At the r2SCAN+rVV10 level, a gain peak (mostly the O-H stretch of OH bonded to Ru) in the infrared difference spectrum (after less before, reacting groups only, field normal to the surface, 20 cm-1 line width) of the step O-Ru(C5H5)* + H2O → O-Ru(OH)* + CpH (earlier: RuCp2 binds at O-H and loses Cp as CpH) on α-cristobalite SiO2(101) with 4.9 single silanols per nm² (1.6 nm² cell) (remark: such values missed their lab check in r2SCAN+rVV10; the product may have lower forms) shows a harmonic wavenumber of 3727 cm⁻¹.
According to rev-vdW-DF2, the band of the symmetric C-H stretch of CH3 bonded to Si (the higher in wavenumber of 2 such; 2 modes per cell) at the reacting site after the step SiMe3Cl → SiMe3* + Cl* on (-111)-oriented monoclinic HfO2 with a bare surface (computational cell 1.3 nm² in area) (remark: such values missed their lab check in r2SCAN+rVV10; the product may have lower forms) has an intensity-weighted mean harmonic frequency of 2936 cm⁻¹.
At the RPBE at r2SCAN's lattice level, Mg on Si's site next to S on C's site in 4H-SiC [P63mc] (4H polytype, charge 0, C3v symmetry, local vibrational mode: the 2nd highest of 3, mostly of atoms other than the defect's Mg, 2-fold degenerate, in a phonon gap) (remark: its lab check passed, but had no case like this) shows a harmonic wavenumber of 710 cm⁻¹.
At the rev-vdW-DF2 level, the band of the symmetric N-H stretch of NH2 bonded to Hf (the lower in wavenumber of 2 such; one mode per cell) at the reacting site after the step N-HfCl2(NH2)* + NH3 → N-HfCl(NH2)2* + HCl (earlier: HfCl4 binds at N-H and loses Cl as HCl, then NH3 replaces the grafted group's Cl with NH2, releasing HCl) on β-Si3N4(0001) surface terminated with 6.0 NH2 and 6.0 NH per nm² (computational cell 1.5 nm² in area) (remark: such values missed their lab check in r2SCAN+rVV10; the product may have lower forms) shows a harmonic wavenumber of 3323 cm⁻¹.
At the DFT (PBEsol) level, the band of the C-H stretch of CH bonded to two C and Si (one mode per cell) at the reacting site after the step Si-H* + CoCp2 → Si-C5H5* + CoH(C5H5) on Si(100)-(2×1):H with one H bonded to each Si of every dimer (computational cell 1.2 nm² in area) (remark: the product may have lower forms) shows a harmonic wavenumber of 2982 cm⁻¹.
At the r2SCAN+rVV10 level, the band of the skeletal bend at CH bonded to two C and Ru (mixed with the antisymmetric Ru-C stretch of CH bonded to two C and Ru; 3 modes per cell) at the reacting site after the step RuCp2 → C10H9Ru* + H* (RuCp2 dissociates at a C-H bond of a ring) on Ru(0001) with 0.25 ML of O in hcp hollows, (2×2) (computational cell 1.0 nm² in area) (remark: such values missed their lab check in r2SCAN+rVV10; the product may have lower forms) shows an intensity-weighted mean harmonic frequency of 596 cm⁻¹ and an ω_harm (D in place of H) of 525 cm⁻¹.
According to DFT (PBEsol), the band of the symmetric C-H stretch of CH3 bonded to Al (the lower in wavenumber of 2 such; one mode per cell) at the reacting site before the step AlMe2* → AlMe* + Me* (earlier: AlMe3 monomer dissociates at its bond to Me) on bare surface of amorphous InGaZnO4 (computational cell 1.2 nm² in area) (remark: such values missed their lab check in r2SCAN+rVV10; one small patch, and a learned potential made the glass) has a harmonic wavenumber of 2884 cm⁻¹.
According to DFT (PBEsol), the band of the O-H stretch of OH bonded to Hf (one mode per cell) at the reacting site after the step O-H* + O-Hf(OH)3* → (O)2Hf(OH)2* + H2O (earlier: HfCl4 binds at O-H and loses Cl as HCl, then H2O replaces the grafted group's Cl with OH, releasing HCl (three times)) on hydroxylated α-Al2O3(0001), with 15.3 bridging OH per nm² (1.4 nm² cell) (remark: such values missed their lab check in r2SCAN+rVV10; the product may have lower forms) has a harmonic wavenumber of 3762 cm⁻¹.